According to harmonic transition-state theory on rev-vdW-DF2, the reaction of adsorbed cyclo[CCHCH(O)CH2CH2CH] with adsorbed O to adsorbed cyclo[CCCH2CH2CH(O)CH] and OH on Ru(0001) (remark: this method missed its lab check on barriers) has a log10 k_fwd (s⁻¹ per site, unit coverages) at 200 °C of -0.7, a log10 k_fwd (s⁻¹ per site, unit coverages) at 300 °C of 1.8, a log10 k_fwd (s⁻¹ per site, unit coverages) at 400 °C of 3.5 and a log10(k_rev/s⁻¹) at 300 °C, per site at unit coverages of 5.3. According to harmonic transition-state theory on RPBE//rev-vdW-DF2, the surface reaction Al(N(CH3)2)(CH3)(ads) → Al(N(CH3)2)(ads) + CH3(ads) on the Al termination of Al3Ta(110) has a log10(kf/s⁻¹) at 200 °C of 0.6, a log10(kf/s⁻¹) at 300 °C of 2.6, a log10(kf/s⁻¹) at 400 °C of 4.0 and a log10(k_rev/s⁻¹) at 300 °C, per site at unit coverages of 9.3. At the harmonic transition-state theory on r²SCAN+rVV10//rev-vdW-DF2 level, bond scission in Ta(HF)(NH)F2* to give Ta(NH)F2* and HF* on the N-terminated ε-TaN(10-11) slab (remark: the same calculation in rev-vdW-DF2 missed its lab check on barriers; freeing the products takes more than this barrier; a reactant or product has no intact minimum) shows a log10(kf/s⁻¹) at 200 °C of 10.0, a log10(kf/s⁻¹) at 300 °C of 10.4 and a log10(kf/s⁻¹) at 400 °C of 10.8. According to harmonic transition-state theory on optB88-vdW//rev-vdW-DF2, OH* → H* + O* on Si-terminated NbSi2(10-12) (remark: the same calculation in rev-vdW-DF2 missed its lab check on barriers) has a log10(kf/s⁻¹) at 200 °C of 5.2, a log10(kf/s⁻¹) at 300 °C of 6.6 and a log10(kf/s⁻¹) at 400 °C of 7.5. According to harmonic transition-state theory on optB88-vdW//rev-vdW-DF2, the reaction Hf(N(CH3)2)3(NH2)* → Hf(N(CH3)2)3* + NH2* on Hf/N-terminated HfN(100) (remark: the same calculation in rev-vdW-DF2 missed its lab check on barriers) has a log10(kf/s⁻¹) at 200 °C of 1.5, a log10(kf/s⁻¹) at 300 °C of 3.6 and a log10(kf/s⁻¹) at 400 °C of 5.2. At the harmonic transition-state theory on r²SCAN+rVV10//rev-vdW-DF2 level, CH3CH2CH* → CH3CH2C* + H* on the Sc/Si-terminated ScSi(010) surface (lattice constants c < a < b) (remark: the same calculation in rev-vdW-DF2 missed its lab check on barriers; the program warned about an electronic state) shows a log10(kf/s⁻¹) at 200 °C of 4.3, a log10(kf/s⁻¹) at 300 °C of 5.9, a log10(kf/s⁻¹) at 400 °C of 7.0 and a log10(k_rev/s⁻¹) at 300 °C, per site at unit coverages of 3.7. At the harmonic transition-state theory on rev-vdW-DF2 level, the reaction WCl* + H* → W* + HCl* on Si-terminated tetragonal WSi2(112) (remark: this method missed its lab check on barriers; only an estimate, as no saddle converged) shows a log10 k_fwd (s⁻¹ per site, unit coverages) at 200 °C of -16.0, a log10 k_fwd (s⁻¹ per site, unit coverages) at 300 °C of -10.8, a log10 k_fwd (s⁻¹ per site, unit coverages) at 400 °C of -7.1 and a log10(k_rev/s⁻¹) at 300 °C, per site at unit coverages of 12.7. At the harmonic transition-state theory on optB88-vdW//rev-vdW-DF2 level, the reaction (Cp)* → cyclo[CCHCHCHCH]* + H* on Ni/Si-terminated NiSi(010) (axes b < a < c) (remark: the same calculation in rev-vdW-DF2 missed its lab check on barriers; a much lower path may exist) shows a log10(kf/s⁻¹) at 200 °C of 0.0, a log10(kf/s⁻¹) at 300 °C of 2.5, a log10(kf/s⁻¹) at 400 °C of 4.3 and a log10(k_rev/s⁻¹) at 300 °C, per site at unit coverages of 2.8. According to harmonic transition-state theory on rev-vdW-DF2, the CHCHO* fragmentation step giving HCO* + CH* on an Pt(111) slab (remark: this method missed its lab check on barriers) has a log10(kf/s⁻¹) at 200 °C of 4.9, a log10(kf/s⁻¹) at 300 °C of 6.3, a log10(kf/s⁻¹) at 400 °C of 7.3 and a log10(k_rev/s⁻¹) at 300 °C, per site at unit coverages of -0.2. At the harmonic transition-state theory on optB88-vdW//rev-vdW-DF2 level, the reaction CH3CHC(C)O* → CH2CHC(C)O* + H* on Mo(321) (remark: the same calculation in rev-vdW-DF2 missed its lab check on barriers) shows a log10(kf/s⁻¹) at 200 °C of 9.6, a log10(kf/s⁻¹) at 300 °C of 10.2, a log10(kf/s⁻¹) at 400 °C of 10.7 and a log10(k_rev/s⁻¹) at 300 °C, per site at unit coverages of 3.1. At the harmonic transition-state theory on RPBE//rev-vdW-DF2 level, the reaction Mo(N(CH3)2)* → Mo* + N(CH3)2* on Si-terminated hexagonal MoSi2(10-11) (remark: the saddle has no imaginary mode on a rigid slab) shows a log10(kf/s⁻¹) at 200 °C of 0.9, a log10(kf/s⁻¹) at 300 °C of 2.8, a log10(kf/s⁻¹) at 400 °C of 4.2 and a log10(k_rev/s⁻¹) at 300 °C, per site at unit coverages of 10.6. At the harmonic transition-state theory on RPBE//rev-vdW-DF2 level, the reaction SiH2Cl* → SiHCl* + H* on Si-terminated HfSi(210) (axes b < c < a) shows a log10(kf/s⁻¹) at 200 °C of 10.2, a log10(kf/s⁻¹) at 300 °C of 10.7, a log10(kf/s⁻¹) at 400 °C of 11.1 and a log10(k_rev/s⁻¹) at 300 °C, per site at unit coverages of 11.0. According to harmonic transition-state theory on optB88-vdW//rev-vdW-DF2, the reaction CH2C* → CH2* + C* on Rh(211) (remark: the same calculation in rev-vdW-DF2 missed its lab check on barriers) has a log10(kf/s⁻¹) at 200 °C of -1.0, a log10(kf/s⁻¹) at 300 °C of 1.5, a log10(kf/s⁻¹) at 400 °C of 3.2 and a log10(k_rev/s⁻¹) at 300 °C, per site at unit coverages of 1.3. According to harmonic transition-state theory on optB88-vdW//rev-vdW-DF2, the reaction Sc(Me-amd)Cp2* → Sc(CH3NC(CH3)NCH2)Cp2* + H* on Al/Sc-terminated Al3Sc(111) (Me-amd: N,N'-dimethylacetamidinate) (remark: the same calculation in rev-vdW-DF2 missed its lab check on barriers) has a log10(kf/s⁻¹) at 200 °C of 1.8, a log10(kf/s⁻¹) at 300 °C of 3.7, a log10(kf/s⁻¹) at 400 °C of 5.1, a log10(k_rev/s⁻¹) at 300 °C, per site at unit coverages of 1.9 and a log10 of the reaction probability per incident gas molecule at 300 °C of -4.6. According to harmonic transition-state theory on r²SCAN+rVV10//rev-vdW-DF2, the reaction Ru(PF3)2* → Ru(PF3)* + PF3* on Ru/Si-terminated CsCl-type RuSi(110) (remark: the same calculation in rev-vdW-DF2 missed its lab check on barriers; an earlier saddle may be higher) has a log10(kf/s⁻¹) at 200 °C of -2.7, a log10(kf/s⁻¹) at 300 °C of 0.0, a log10(kf/s⁻¹) at 400 °C of 1.9 and a log10(k_rev/s⁻¹) at 300 °C, per site at unit coverages of 2.8. According to harmonic transition-state theory on rev-vdW-DF2, decomposition of adsorbed Al(C2H5)2 to adsorbed Al(C2H5) and adsorbed C2H5 on Al/Ni-terminated NiAl(110) (remark: this method missed its lab check on barriers; the saddle has no imaginary mode on a rigid slab) has a log10(kf/s⁻¹) at 200 °C of 7.0, a log10(kf/s⁻¹) at 300 °C of 7.8, a log10(kf/s⁻¹) at 400 °C of 8.3 and a log10(k_rev/s⁻¹) at 300 °C, per site at unit coverages of 10.8.